RaSe3S4 (P3, #143) | HSE | theoretical band gap 2.12 eV
disodium metasilicate (Cmc21, #36), He in an interstitial position (He_i) | r²SCAN (remark: in a cell of 24 atoms) | binding energy of one added He atom -0.58 eV | volume that one added He atom takes up 3.9 Å³